Calculated properties

polar o-HfO₂ (011) (bulk Pmn2_1, free-standing slab, 8 cation layers), Miller indices based on a 3.4 × 5.1 × 3.8 Å unit cell, unpassivated, surfaces named according to the polarization before relaxation by PBEsol on r2SCAN+rVV10 geometries (remark: not checked against measurements; the film left that phase as it relaxed, and what it became depends on the search; the phase may yet survive in DFT; a lower form may have been missed) → surface excess energy per unit area relative to the parent crystal, averaged over both sides 0.668 J/m^2, ΔE vs. bulk monoclinic (P21/c) 228.3 meV per cation, vacuum level of the positively polarized surface relative to the negatively polarized surface 0.00 eV
H at the (10-12)[1-210] symmetric tilt grain boundary in hcp Ru, interstitial, 1.46 solute atoms per nm² by PBEsol + Landauer transport (remark: the same calculation in r2SCAN missed its lab check on pure metals' clean boundaries) → solute contribution to the specific grain boundary resistance -0.003 fΩ m², resistance–area product (RA) 0.540 fΩ m², electron reflection coefficient R (mean) 48.4 %, ballistic Landauer conductance per unit area 0.8954 ×10¹⁵ S/m²